Formula & Symmetry & System & Method & Remark & Result \\
\hline
baddeleyite (zirconia) & - & Ca_Zr-Ta_Zr complex, charge -2, spin 1/2, about C1 symmetry, nucleus: O with 1 Ta at 2.03 Å and 2 Zr at 2.08 to 2.14 Å, 2.03 Å from the atom with the most spin & r2SCAN on HSE06 geometries & in a test radical the isotropic part was over 25% off the all-electron value & isotropic part of the ¹⁷O hyperfine tensor 0.20 MHz; ¹⁷O anisotropic HFCC A_aniso (A∥ = A_iso + 2A_aniso) -2.35 MHz \\
In-Ga-Zn oxide (amorphous, 2:1:1 metal atomic ratio) & - & O atom (bonded to 1 In, 1 Ga and 2 Zn; 2.60 Å from the defect) at an O vacancy holding one H (charge -1; as H on metal; the missing O was bonded to 2 In and 1 Ga; nearest metals In at 2.0 Å, In at 2.1 Å, Ga at 2.1 Å, Zn at 2.7 Å and Zn at 3.2 Å) & r2SCAN meta-GGA & not checked against measurements; a learned potential made the glass; it may ionize in a larger cell; metals trap two of the electrons, and in HSE06 such forms are almost never as stable as charge +1; without the cell's charged background, about 0.2 eV higher per unit of positive charge; with the core hole its sign may differ & initial-state contribution to the O 1s binding energy shift from the average over O atoms in the defect-free film -0.24 eV; O 1s BE shift (initial state only, same atom, defective minus pristine) -0.20 eV \\
aluminum & No. 225 & random substitution of aluminum by tantalum, 5.8 per 100 lattice sites & r2SCAN on PBEsol geometries & - & estimated relative weight of Al states in the Fermi-level PDOS 58 %; estimated relative weight of Ta states in the Fermi-level PDOS 42 % \\
second transition state in the aqueous cleavage of the Ge-Ge bond of GeH(GeH3)2-GeH3 (a cluster model of germanium) by F⁻ with NH4⁺ & - & 3 further explicit waters, etchant at 1 mol/L, its parts already together, direct path with no adduct; at this point: Ge-O forms and H transfer & ωB97M-V/SMD//B3LYP-D4 & - & intrinsic atomic orbital (IAO) charge on the Ge center 0.57 e; IAO-derived partial atomic charge on the Ge being displaced -0.11 e; Ge-O Wiberg bond order (forming bond) 0.35 \\
RuAl & Pm-3m & randomly placed Nb atoms on Al sites, 11.8 per 100 lattice sites, or 24% of the Al sites & LDA on PBEsol geometries & - & N(E_F) 0.56 states/(eV atom) \\
an isolated pair of neutral Os and Ir atoms & - & lowest electronic state found, spin-unrestricted & scalar-relativistic r2SCAN & - & S² expectation value at an internuclear distance of 1.6 Å 0.76; S² expectation value at an internuclear distance of 1.8 Å 3.78; S² expectation value at an internuclear distance of 2 Å 8.81 \\
SiMe3Cl adsorbed on bare diamond(100), with symmetric dimers (2×1) & - & coverage 0.99 per nm², intact & r2SCAN+rVV10 & a lower magnetic state wasn't used; at best metastable, as a reacted form is lower in r2SCAN+rVV10 & smallest interatomic distance between non-bonded adsorbate Cl and surface C atoms 3.26 Å; largest change in Si-Cl bond length on adsorption 0.012 Å \\
barium titanate & No. 99 & mode I cleavage on (001), tetragonal perovskite structure, with a stepped cut in a cell of 7.94 × 7.94 Å & r2SCAN+rVV10 on r2SCAN geometries & not checked against measurements; in r2SCAN the structure is unstable, or nearly so, even before it's strained; may depend on the slab's thickness & relaxed work of separation W_sep for the lowest-energy structure found with r2SCAN (both surfaces combined) 2.62 J/m^2 \\